Calculated properties

* SiHI2(ads) on (Co,Si)-terminated CoSi(100) with preadsorbed Co (20.5 nm⁻²), surface cell area 1.17 nm²: r²SCAN+rVV10//rev-vdW-DF2 (remark: the same calculation in rev-vdW-DF2 missed its lab check on clean surfaces; the energy of spin polarization is rev-vdW-DF2's; an adsorbed state may be short-lived; the slab's lower magnetic state isn't used) formation energy (against HI(g), SiH4(g) and H2(g)) -4.45 eV
* aluminum antimonide, Mn_i: DD-RSH-CAM (remark: a lower state may be missing; a less sure level; this method missed its lab check on levels) zero phonon line (hole capture at charge +1) 0.91 eV, relaxation energy (hole capture at charge +1) 0.06 eV, emission peak if radiative (hole capture at charge +1) 0.85 eV, emission width at 300 K (hole capture at charge +1) 0.13 eV
* (10-10)-oriented AlN whose outermost Al atoms each carry one OH and whose outermost N atoms each carry one H, surface O atom (bonded to Al, and to Al of the adsorbate; 0.1 Å below the adsorbate-free surface's top heavy atom) beside intact adsorbed AlCl3, adsorbate coverage of 1.08 per nm²: HSE06 ΔSCF on r²SCAN+rVV10 geometries (remark: its lab check passed, but had no case like this; the surface is metastable, as it has a lower form; a bond of the surface opens) core-level O 1s binding energy (from the vacuum level of the adsorbate-free surface, calibrated to one measured line) 534.62 eV
* β-ZrF4(100) with one added ZrF4 unit, ligand transfer F* + AlCl(CH3)2 → CH3* + AlFCl(CH3), which hands CH3 to the added Zr atom (originally bonded to 6 F), 1.54 nm² cell: HSE06-D3(BJ)//r²SCAN+rVV10 (remark: not checked against measurements; a surface atom is also pulled from its site) reaction energy (from the separated reactants to the adsorbed products, before desorption) -1.41 eV
* amorphous oxide with a metal composition of In:Ga:Zn = 3:1:1, O atom (of a hydroxyl; neighbours Zn at 2.10 Å (which has 3 O), In at 2.30 Å (6 O), In at 2.36 Å (6 O); H at 0.981 Å; 0.98 Å from the defect) at interstitial H (charge -1; as a hydroxyl; nearest metals In at 2.6 Å, Zn at 2.8 Å, In at 2.8 Å, In at 2.9 Å and In at 3.0 Å): LAK on r²SCAN geometries (remark: such values missed their lab check; a learned potential made the glass; it may ionize in a larger cell; metals trap two of the electrons, and in HSE06 such forms are almost never as stable as charge +1; includes a lasting rearrangement of the glass) quadrupole coupling C_Q of ¹⁷O -5.93 MHz, field-gradient asymmetry η 0.28
* gaseous BMe2, name: dimethylboron: binary-encounter-Bethe (BEB) theory on G0W0 levels//ωB97X-D3(BJ) (remark: not checked against measurements) total electron-impact ionization cross section at 50 eV 8.43 Å², total electron-impact ionization cross section at 70 eV 8.75 Å², total electron-impact ionization cross section at 100 eV 8.37 Å², total electron-impact ionization cross section at 200 eV 6.46 Å², total electron-impact ionization cross section at 500 eV 3.71 Å², total electron-impact ionization cross section at 1000 eV 2.23 Å²
* amorphous In-Ga-Zn oxide (In:Ga:Zn = 1:1:2), O atom (neighbours Ga at 1.93 Å (which has 3 O), Zn at 1.96 Å (4 O), In at 2.13 Å (5 O), Zn at 2.25 Å (5 O); 3.06 Å from the defect) at an O vacancy (charge 0; the missing O was bonded to 2 Ga and 1 Zn; nearest metals Ga at 1.5 Å, Ga at 1.7 Å, Zn at 2.0 Å, Zn at 3.5 Å and Ga at 3.6 Å), 1 eV broadening, energy scale calibrated to ZnO's measured peak: r²SCAN with a full core hole (remark: such values missed their lab check; a learned potential made the glass) onset of the O K-edge absorption (where the cross-section reaches 0.25 Mb) 531.64 eV, centroid of the O K-edge absorption (over 528 to 548 eV) 538.67 eV, peak energy of the O K-edge absorption (1st of 3 peaks) 534.1 eV, peak energy of the O K-edge absorption (2nd of 3 peaks) 538.7 eV, peak energy of the O K-edge absorption (3rd of 3 peaks) 543.2 eV
* amorphous oxide with a metal composition of In:Ga:Zn = 1:4:1, O atom (of a hydroxyl; neighbours Ga at 1.85 Å (which has 5 O), Zn at 1.94 Å (4 O); H at 0.989 Å; 0.99 Å from the defect) at an O vacancy holding two H (charge +2; as one H on metal and a hydroxyl; the missing O was bonded to 3 Ga and 1 Zn; nearest metals Ga at 1.8 Å, Ga at 2.0 Å, Ga at 2.4 Å, Zn at 2.7 Å and Ga at 3.5 Å): r²SCAN ΔSCF (remark: a learned potential made the glass; without the cell's charged background, about 0.2 eV higher per unit of positive charge) core-level O 1s binding-energy shift (relative to its element's mean in the defect-free film) 0.89 eV
* H⁺ release from aqueous [Mg(NO3)(H2O)5]⁺ to form dissolved [Mg(NO3)(OH)(H2O)4], ligand, in any protonation state: nitrate: PBE0-D3(BJ)/SMD//B3LYP-D4 with no outer waters and a literature proton hydration energy (remark: the same calculation in ωB97M-V/SMD missed its lab check; the method's mean absolute error on like measurements is 4.1 log units) pKa at 25 °C 14.2
* bare (111) face of Pt, one impact of a neutral 4 eV Xe atom, 45° off normal, 0 K slab, initial line of flight 1.61 and 0.84 Å from two outermost-layer Pt atoms: r²SCAN molecular dynamics (remark: one trajectory, not a mean) kinetic energy of the reflected Xe 2.72 eV, share of its energy that the reflected Xe keeps 68.1 %, exit angle of the reflected Xe (from the normal) 63 degrees, scattering angle of the reflected Xe (from its incident direction) 72 degrees
* α-aluminium oxide (space group R-3c), La_Al, most stable geometry for each charge state: HSE06 (remark: the supercell may bias an open shell's anisotropy; not checked against measurements) change in formation energy at a hydrostatic volume change of -1.5% (charge +2, Fermi level at the valence band top) 487 meV, change in formation energy at a hydrostatic volume change of +1.5% (charge +2, Fermi level at the valence band top) -481 meV, change in formation energy at -2% biaxial strain in the (001) plane (charge +2, Fermi level at the valence band top) 1240 meV, change in formation energy at +2% biaxial strain in the (001) plane (charge +2, Fermi level at the valence band top) -790 meV, change in formation energy at -1% strain under uniaxial stress along [100] in the most favourable orientation (charge +2, Fermi level at the valence band top) 180 meV, change in formation energy at +1% strain under uniaxial stress along [100] in the most favourable orientation (charge +2, Fermi level at the valence band top) -160 meV
* Nb_Al defect 4.7 Å below the Al(111) surface: r²SCAN+rVV10 on rescaled rev-vdW-DF2 geometries (remark: the same calculation in rev-vdW-DF2 missed its lab check on pure metals) substitution energy (Nb taken from solid Nb, Al returned to solid Al) -1.27 eV
* reaction Ni(EtCp)* → Ni* + (EtCp)* on Al-terminated NiAl(100): optB88-vdW//rev-vdW-DF2 (remark: this method puts whole depositions too far uphill) reaction energy (each species adsorbed separately) -0.17 eV
* the reaction SiH4* → SiH3* + H* on Si-terminated tetragonal MoSi2(112) precovered with 3.6 (Cp) per nm², 1.65 nm² cell: harmonic transition-state theory on rev-vdW-DF2 (remark: this method missed its lab check on clean surfaces' barriers; the barrier may be too high, as the path starts above the reactants' lowest state; the layer rearranges into a higher form than its reference, and a lower one may exist; the search may have missed a lower arrangement of the layer) log10 of the forward rate constant in s⁻¹ (200 °C) 0.3, log10 of the forward rate constant in s⁻¹ (300 °C) 2.2, log10 of the forward rate constant in s⁻¹ (400 °C) 3.5, log10 of the reaction probability per collision from the gas (300 °C, if the layer doesn't block it) -10.3
* InGaZnO4 (space group P2/m), Al on Zn's site next to Li on Zn's site, Ga and Zn ordered in rows, charge +1, spin 1/2, about C1 symmetry, nucleus: O with 2 Ga at 1.85 to 2.12 Å and 2 Zn at 2.06 to 2.08 Å, 2.6 Å from the atom with the most spin: HSE06 isotropic ¹⁷O hyperfine coupling a -9.54 MHz, axial ¹⁷O hyperfine coupling b (A∥ = a + 2b) -13.6 MHz, quadrupole coupling eQVzz/h of ¹⁷O -3.20 MHz, field-gradient asymmetry η 0.46, net spin on the atom (in its Voronoi cell) 0.074 electrons, net s spin on the atom (in its PAW sphere) 0.002 electrons
* reaction SiH2I2* → SiHI2* + H* on Si-terminated IrSi(011) (axes b < a < c) precovered with 19.1 Ir per nm², surface cell area 1.57 nm²: RPBE//rev-vdW-DF2 (remark: the surface itself rearranges; an adsorbed state may be short-lived; the saddle has no imaginary mode on a rigid slab) reverse activation barrier from the separately adsorbed products 2.03 eV
* additional palladium atom in the amorphous HfO2 matrix, averaged over cells with only the lowest-energy site of each counted: DD-PBE0 on r²SCAN geometries (remark: not checked against measurements; a learned potential made the glass) transition level above valence band (+2/+1) 2.53 eV, transition level above valence band (+1/0) 2.97 eV
* reaction Rh(acac)(cod)* → Rh(cyclo[CH2CH2CHCHCH2CHCHCH])(acac)* + H* on Rh(211) precovered with 7.3 CO per nm², 1.78 nm² cell, acac: acetylacetonate, cod: 1,5-cyclooctadiene: harmonic transition-state theory on rev-vdW-DF2 (remark: this method missed its lab check on clean surfaces' barriers; may be too fast, as any rise to the separated fragments isn't counted) log10 of the forward rate constant in s⁻¹ (200 °C) -0.9, log10 of the forward rate constant in s⁻¹ (300 °C) 1.3, log10 of the forward rate constant in s⁻¹ (400 °C) 2.9
* gaseous Zn(tBu), name: (tert-butyl)zinc: binary-encounter-Bethe (BEB) theory on Hartree-Fock orbitals with an ωB97M-V threshold (remark: this method missed its lab check) peak total electron-impact ionization cross section 14.2 Å²
* surface dissociation AlH3(N(CH3)3)* → AlH3* + N(CH3)3* on RuAl(110) with Al/Ru termination: rev-vdW-DF2 (remark: this method missed its lab check; it probably has a faster way to split) activation barrier from the adsorbed reactant 0.72 eV, energy of the transition state relative to the gas-phase reactant -2.99 eV
* pre-reaction adduct of Ti(CH3CH(CH3)O)4 and N2H4 on the gas-phase protolysis path yielding Ti(CH3CH(CH3)O)3(NH2NH) + CH3CH(CH3)OH, singlet state: PBE0-D3(BJ)//ωB97X-D3(BJ) (remark: not checked against measurements) enthalpy at 298 K relative to the separated reactants -52.5 kJ/mol
* TiCl4 adsorbed on the Si/Ti-terminated Ti5Si3(0001) surface: detailed balance with unit sticking on rev-vdW-DF2 (remark: this method missed its lab check on binding energies; the program warned about an electronic state) log10 of the desorption rate constant in s⁻¹ (200 °C) -11.5, log10 of the desorption rate constant in s⁻¹ (300 °C) -6.6, log10 of the desorption rate constant in s⁻¹ (400 °C) -3.2
* alpha-quartz GeO2 (space group P3121), Y on Ge's site, charge 0, spin 1/2, about C1 symmetry, nucleus: Y with 6 O at 2.04 to 3.05 Å, part of the defect, 2.48 Å from the atom with the most spin: PBEsol on HSE06 geometries (remark: a lower, rearranged state exists; the isotropic part lacks core polarization) isotropic ⁸⁹Y hyperfine coupling a 5.41 MHz, axial ⁸⁹Y hyperfine coupling b (A∥ = a + 2b) 0.09 MHz
* magnesia, N_O–Ti_Mg pair, most stable geometry for each charge state: DD-r²SCAN (remark: not checked against measurements) lowest principal value of the elastic dipole (positive if it expands the crystal) (charge +1, Fermi level at the valence band top) 3.0 eV, middle principal value of the elastic dipole (positive if it expands the crystal) (charge +1, Fermi level at the valence band top) 3.2 eV, highest principal value of the elastic dipole (positive if it expands the crystal) (charge +1, Fermi level at the valence band top) 3.2 eV
* hexagonal La2O3 (space group P-3m1), Ge on La's site next to Ge on La's site, charge +1, spin 1/2, about C1 symmetry, nucleus: O with 1 Ge at 1.80 Å and 3 La at 2.52 to 2.72 Å, 1.8 Å from the atom with the most spin, mean of 2 alike: PBEsol on HSE06 geometries (remark: this charge is never the stable one) isotropic ¹⁷O hyperfine coupling a -37.8 MHz, axial ¹⁷O hyperfine coupling b (A∥ = a + 2b) -15.7 MHz, quadrupole coupling eQVzz/h of ¹⁷O -4.81 MHz, net spin on the atom (in its Voronoi cell) 0.099 electrons
* hydroxylated (-111) face of monoclinic-phase HfO2 with singly coordinated OH at 2.3 nm⁻² and bridging OH at 2.3 nm⁻², band of the bend of OH bonded to two Hf (the highest in wavenumber of 6 such; one mode per cell) at the reacting site after the step O-H* + TaCl5 → O-TaCl4* + HCl, cell area 1.3 nm²: rev-vdW-DF2 (remark: not checked against measurements; the product may have lower forms) infrared intensity (per cell, field normal to the surface) 0.9 km/mol
* gaseous BMe3(thf), name: trimethyl(tetrahydrofuran)boron: B2GP-PLYP-D3(BJ)//ωB97X-D3(BJ) (remark: not checked against measurements) vertical ionization energy 9.42 eV, adiabatic ionization energy 7.90 eV
* SiMe3(NHSiMe3) adsorbed on Si0.5Ge0.5(100), with OH on each dimer's Si and H on its Ge, on alternate sides of the row, associative (non-dissociative) adsorption at 0.82 nm⁻²: ωB97M-V//r²SCAN+rVV10 (remark: not checked against measurements; one random arrangement of the alloy) adsorption energy (negative if bound) -0.83 eV
* nitrogen dangling bond with three Ga neighbours plus an added F atom, near the interface of SiO2 grown on the polar faces of GaN, 1.0 Å from the SiO2/N-face GaN(000-1) interface (interface 2), on the GaN side: HISS (remark: one site in one model; the site was built around H, so may be tight; a lower structure may be missing; the passivant doesn't stay bonded at the defect; the defect moves or rebonds away from this site; not checked against measurements) binding energy (positive if bound) relative to a free F atom (charge -1 before and after) 2.04 eV, binding energy (positive if bound) relative to a free F atom (Fermi level at mid-gap of GaN) 1.97 eV, binding energy (positive if bound) relative to a free F atom (Fermi level at the CBM of GaN) 3.43 eV
* the reaction Ru(CH2CHCHCH2)(PhEt)* → Ru(CH2CHCHCH)(PhEt)* + H* on Ru(0001) precovered with 7.5 CO per nm², 1.59 nm² cell, PhEt: ethylbenzene: rev-vdW-DF2 C-H distance in the transition state (breaking bond) 1.57 Å, magnitude of the transition state's imaginary frequency (rigid slab) 739 cm-1, net Bader charge on the adsorbate in the transition state 0.01 e, zero-point correction to the forward barrier -0.23 eV
* Ir(111) slab with a p(2×2) array of O adatoms in threefold fcc positions (¼ monolayer), surface Ir atom (bonded to 9 Ir, and to Cl of the adsorbate; 1.2 Å below the adsorbate-free surface's top heavy atom; one of 2 alike) beside intact adsorbed InCl3, adsorbate coverage of 0.98 per nm²: RPBE ΔSCF on r²SCAN+rVV10 geometries (remark: its lab check passed, but had no case like this; partly dissociated, with a bond stretched by over 18%) core-level Ir 4f7/2 binding energy (from the Fermi level, calibrated to one measured line) 60.49 eV, core-level Ir 4f7/2 binding-energy shift (relative to the substrate's own line) -0.32 eV
* amorphous In-Zn oxide (In:Zn = 1:3), Zn atom (bonded to 4 O; 2.95 Å from the defect) at an O vacancy holding two H (charge 0; as two H on metals; the missing O was bonded to 3 In and 1 Zn; nearest metals In at 1.7 Å, Zn at 2.3 Å, In at 2.4 Å, In at 2.7 Å and In at 3.6 Å): LAK on r²SCAN geometries (remark: such values missed their lab check; a learned potential made the glass; the sign means little, as η is near 1) quadrupole coupling C_Q of ⁶⁷Zn 21.6 MHz